| crystal | space group | case | measured | theory | remark | result |
|---|---|---|---|---|---|---|
| ordered In<sub>0.75</sub>Al<sub>0.25</sub>Sb<sub>0.25</sub>As<sub>0.75</sub> | R3m | - | - | r2SCAN+D3(BJ)-ATM | - | calculated VBM–CBM gap 0.3 eV |
| 6H-silicon carbide | P6<sub>3</sub>mc | (0001)-plane biaxial strain: +1.6% | unstrained SiC (6H, P63mc): band gap = 3.03 eV (300 K) | GFN1-xTB (tight binding) | - | calculated VBM–CBM gap 2.3 eV |
| W<sub>6</sub>SiAs | Pm-3 | - | - | DFT (LDA) | - | average DOS within approximately ±0.2 eV of the Fermi level 0.504 states/eV per atom |
| Ca<sub>2</sub>PtAu | P4/mmm | - | - | HISS | doubtful | average DOS within approximately ±0.2 eV of the Fermi level 0.310 states/eV per atom |
| ordered AlSb<sub>0.75</sub>As<sub>0.25</sub> | R-3m | external pressure of 1.5 GPa | - | DFT-PBEsol | - | average DOS within approximately ±0.2 eV of the Fermi level 0.404 states/eV per atom |
| GaAl<sub>4</sub>N<sub>2</sub>P<sub>3</sub> | I-4m2 | - | - | DFT-r2SCAN | doubtful: the gap is so narrow that the bands may be inverted | hole effective mass (harmonic mean over directions) 0.320 m_e |
| Mo<sub>3</sub>Cu<sub>2</sub>Al | P4/mmm | - | - | DFT-r2SCAN | - | volumetric mass density 8.689 g/cm3; average nearest-neighbour interatomic distance 2.643 angstrom; a 2.643 angstrom; c lattice constant 12.09 angstrom; ⟨d<sub>NN</sub>⟩ (Mo site, 12-fold coordination) 2.713 angstrom |
| ZnBi<sub>2</sub>ZrO<sub>6</sub> | R3 | - | - | DFT-r2SCAN | - | formation energy per atom -2.0 eV/atom |
| RhNiZn2 | Fm-3m | - | - | DFT-PBEsol | - | formation energy per atom -0.3 eV/atom |
| ordered In<sub>0.8</sub>Ga<sub>0.2</sub>As<sub>0.6</sub>Sb<sub>0.4</sub> | R3m | - | - | N12 | - | minimum optical phonon frequency ω<sub>min</sub> at the Γ point (imaginary modes negative) 25.71 1/cm |
| Ta<sub>3</sub>Ti<sub>2</sub>W | Cmmm | - | - | DFT-HSE06 | - | calculated VBM–CBM gap 0.0 eV |
| K<sub>2</sub>H<sub>2</sub>I<sub>3</sub>Br | P3m1 | - | - | DFT-PBEsol | - | hole effective mass (harmonic mean over directions) 1.253 m_e; ω<sub>max</sub>(Γ) of the simulation cell 1407 1/cm; enthalpy of mixing ΔH<sub>mix</sub> from the P63/mmc end members KHBr<sub>2</sub> and KHI<sub>2</sub> 1.951 meV per atom |
| ordered Cd<sub>0.4</sub>Zn<sub>0.6</sub>Se<sub>0.6</sub>Te<sub>0.2</sub>S<sub>0.2</sub> | Cm | - | - | DFT-r2SCAN | - | formation energy per atom -0.8 eV/atom |
| CeCuGe | P6<sub>3</sub>/mmc | - | - | PET-OMat-S (machine-learned potential) | without LO-TO splitting | maximum zone-center phonon frequency (no LO-TO splitting) 225 1/cm |
| ordered GdAs<sub>0.2</sub>Sb<sub>0.8</sub> | I4/mmm | - | - | PBEsol+U | - | calculated VBM–CBM gap 0.0 eV |
| YAu<sub>4</sub>In | Cmmm | - | - | PET-OMat-S (machine-learned potential) | - | atomic volume 20 Å³/atom |
| Rb2BaSrSb2 | P-4m2 | - | - | SCAN+rVV10 | - | atomic volume 47 Å³/atom |
| Y<sub>2</sub>ScIn<sub>2</sub> | Immm | - | - | SevenNet-l3i5 (machine-learned potential) | doubtful: it relaxed to a cell whose proportions differ from the given one's by over 8% | minimum optical phonon frequency ω<sub>min</sub> at the Γ point (imaginary modes negative) 45.44 1/cm |
| ordered Rb<sub>0.5</sub>Na<sub>0.5</sub>LiS | P4mm | - | - | WC | - | average electron effective mass 0.34 m_e |
| TiWP<sub>2</sub> | P-3m1 | - | - | RPA@r2SCAN | - | formation energy per atom -0.8 eV/atom |
| ordered AlP<sub>0.75</sub>As<sub>0.25</sub> | R3m | external pressure of 8 GPa | - | DD-RSH-CAM | - | calculated VBM–CBM gap 2.0 eV |
| Cs<sub>2</sub>HgPbCl<sub>6</sub> | Fm-3m | - | - | vdW-DF3-opt1 | - | atomic volume 32 Å³/atom |
| In2BiSbS6 | Pmn21 | - | - | DFT-PBEsol | - | formation energy per atom -0.5 eV/atom |
| ordered Mg<sub>0.25</sub>Cd<sub>0.25</sub>Hg<sub>0.5</sub>Se | I-42m | - | - | PET-OMAD-S (machine-learned potential) | - | G<sub>H</sub> 14.33 GPa; Young's modulus (Voigt–Reuss–Hill average) 39.21 GPa; single-crystal elastic constant C11 60.65 GPa; single-crystal elastic constant C12 44.70 GPa; single-crystal elastic constant C13 43.94 GPa; single-crystal elastic constant C33 58.76 GPa |